DFT results

At the PBE+D3(BJ) level, GaO₄P [I4̄] shows a bulk modulus K of 27 GPa. According to DFT (PBEsol), Fe3Si [Pm-3n] has a bulk modulus K of 200 GPa. According to PET-OMAD-S (machine-learned potential), Na₂S₄WZr [P6̄m2] has a bulk modulus K of 68 GPa. At the DFT (PBEsol) level, N₄PbSi₂ [Imma] shows a bulk modulus K of 221 GPa. At the r2SCAN meta-GGA level, B2 AgSc [Pm3̄m] shows a bulk modulus K of 89 GPa. At the PET-OMat-S (machine-learned potential) level, In2AlGaSb4 [Pm] shows a bulk modulus K of 41 GPa. At the r2SCAN meta-GGA level, NbW [Cmmm] shows a bulk modulus K of 251 GPa. According to PET-OMat-S (machine-learned potential), In3AlAs3Bi [Amm2] has a bulk modulus K of 45 GPa. According to PET-OMAD-S (machine-learned potential), Hg₆S₃Se₂Te [Cm] has a bulk modulus K of 50 GPa. According to DFT-LDA, SnTeZr [P4/nmm] (at the lattice parameters of ZrGeTe) has a bulk modulus K of 155 GPa. According to rVV10, HfPdTe4 [P2/m] has a bulk modulus K of 37 GPa. According to PET-OMat-S+D3(BJ) (machine-learned potential), HgZn3Te4 [P3m1] has a bulk modulus K of 45 GPa. According to PET-OMAD-S (machine-learned potential), AlTe₂Tl [I4/mcm] has a bulk modulus K of 26 GPa. At the PET-OMAD-S (machine-learned potential) level, ZrTiWSi6 [P2] shows a bulk modulus K of 156 GPa. At the SevenNet-l3i5 (machine-learned potential) level, LuO₄Ta [Cmmm] shows a bulk modulus K of 185 GPa. At the PET-OMAD-S+D3(BJ) (machine-learned potential) level, ordered Sn₀.₇₅Ge₀.₂₅O₂ [R3̄] shows a bulk modulus K of 220 GPa. According to MACE-MPA-0 (machine-learned potential), In2GaP3 [P3m1] has a bulk modulus K of 69 GPa. According to SevenNet-0 (machine-learned potential), Pb₂SSeTe₂ [C2/m] has a bulk modulus K of 12 GPa. According to SevenNet-l3i5 (machine-learned potential), Hf2TiTaO8 [P2/m] has a bulk modulus K of 185 GPa. At the MACE-MPA-0 (machine-learned potential) level, CrN₄Nb₂Zr [Cm] shows a bulk modulus K of 262 GPa. According to DFT (PBEsol), anatase O₂Ti [I4₁/amd] has a bulk modulus K of 190 GPa. As measured, it has a bulk modulus of 179 GPa (anatase, isothermal, high-pressure compression). According to SevenNet-0 (machine-learned potential), Ni₃Pd₃Rb₄S₈ [C2] has a bulk modulus K of 21 GPa. At the PET-OMat-S (machine-learned potential) level, Ni₃PdSi₈ [Cmmm] shows a bulk modulus K of 137 GPa. At the PET-OMat-S (machine-learned potential) level, Al₂LaN₄Sc [R3̄m] shows a bulk modulus K of 173 GPa. At the PET-OMat-S (machine-learned potential) level, GeNbCSn [Pmm2] (remark: doubtful: it relaxed to a cell whose proportions differ from the given one's by over 8%) shows a bulk modulus K of 79 GPa. At the MACE-MPA-0 (machine-learned potential) level, Au₂PbSn₂Zn [R3m] shows a bulk modulus K of 50 GPa. At the PBEsol+D3(BJ) level, zinc-blende GaSb shows a bulk modulus K of 58 GPa. Experiment gives it a bulk modulus of 57 GPa (zincblende). According to SevenNet-l3i5 (machine-learned potential), Pb₂Sc₂Te₅ [Cm] has a bulk modulus K of 29 GPa. According to r2SCAN meta-GGA, O₃RbTa [Amm2] (remark: doubtful: the cell is unstable against strain in DFT) has a bulk modulus K of 133 GPa. According to MACE-MPA-0 (machine-learned potential), CoReTa [P3m1] has a bulk modulus K of 246 GPa. At the DFT (PBEsol) level, CTlZr₂ [P6₃/mmc] (at the lattice parameters of Zr₂CSn) shows a bulk modulus K of 147 GPa. At the DFT (PBE) level, cubic BP shows a bulk modulus K of 161 GPa. Measurements on it find a bulk modulus of 165 GPa (cubic).